DFT results

LDA run on Ca3La2 (space group R-3m), at 8 GPa finished: electronic density of states near the Fermi level (within about 0.2 eV) = 1.405 states/eV per atom
rVV10 run on CoFCl (space group P21/m) finished: lowest zone-centre optic mode frequency (negative when imaginary) = 85.39 cm^-1
TM run on Ag2CrInO4 (space group C2/m) (remark: not the ground state; doubtful: it includes the strain energy of another functional's geometry) finished: formation energy from the elements = -1.23 eV atom⁻¹
HSEsol run on TlSbTeO6 (space group P312), +2% biaxial strain in the (0001) plane, other dimensions held finished: computed bandgap energy = 2.64 eV
HSE06 run on MgO, +1.2% biaxial strain in the (110) plane finished: computed bandgap energy = 6.33 eV; vs experiment: unstrained MgO (Fm-3m): band gap = 7.6 eV
PBEsol run on NiAg2Sn2 (space group P-6m2), on the lattice of NiCu2Sn2 finished: electronic density of states near the Fermi level (within about 0.2 eV) = 0.243 states/eV per atom
r²SCAN run on Zn3BiI3 (space group Pm), on the lattice of Zn3SbI3 finished: lowest zone-centre optic mode frequency (negative when imaginary) = 23.46 cm^-1
PBEsol run on Mg2SiS4 (space group Fd-3m) (remark: without LO-TO splitting) finished: highest Γ-point phonon frequency = 466 cm^-1
LDA run on BeCd3Se2Te2 (space group Cmm2) finished: harmonic mean of the directional hole effective masses = 0.519 m_e
HSE12s run on Ta5Fe (space group P4/mmm) (remark: doubtful: it relaxed to a cell whose proportions differ from the given one's by over 8%) finished: magnetic moment = 0.42 Bohr magnetons per atom
PBEsol run on ordered AlAs0.2Sb0.8 (space group R3m) finished: me* = 0.11 m_e
PBEsol run on Pt2CuAl5 (space group Pm) finished: bulk modulus B0 = 132 GPa
optB88-vdW run on WCo2B4 (space group Immm) finished: electronic density of states near the Fermi level (within about 0.2 eV) = 0.251 states/eV per atom
PBEsol run on Ta2V3Nb (space group R-3m) finished: bulk modulus B0 = 206 GPa
PBEsol run on Y2CuAu (space group Fm-3m) finished: electronic density of states near the Fermi level (within about 0.2 eV) = 0.563 states/eV per atom, mean carrier speed at the Fermi energy = 4.340 10⁵ m/s
r²SCAN run on HgZn4S4Te (space group R3m) finished: me* = 0.14 m_e
BLYP run on Hf2Ta2Al3 (space group P6/mmm) finished: electronic density of states near the Fermi level (within about 0.2 eV) = 0.732 states/eV per atom
r²SCAN run on InGa3N3As (space group Cm) finished: average volume per atom = 14.7 Å³/atom
r²SCAN run on Li2NaZnF6 (space group Fm-3m) (remark: doubtful: the average over energy may be far from the value at the Fermi level itself, and can even change the other way) finished: electronic density of states near the Fermi level (within about 0.2 eV) = 0.829 states/eV per atom
r²SCAN run on Zn3CdO2Se2 (space group C2) finished: me* = 0.11 m_e
HSE06 run on Mg2ZrRh4Ge (space group P4/mmm) finished: lowest zone-centre optic mode frequency (negative when imaginary) = 113.1 cm^-1
HISS run on BeAl2Te3Se (space group P1) finished: computed minimum direct band gap = 2.710 eV
HSE06 run on CdZn3Se3Te (space group Pmm2), +2.4% uniaxial strain along [010] (remark: without LO-TO splitting) finished: highest Γ-point phonon frequency = 217 cm^-1
r²SCAN run on TaTi3CN3 (space group P4mm) finished: crystallographic density Dx = 7.889 g/cc, average nearest-neighbor distance ⟨dNN⟩ = 2.102 Å, unit-cell parameter a = 3.047 Å, c-axis lattice parameter = 8.584 Å, mean distance between the titanium site and the 6 closest atoms = 2.149 Å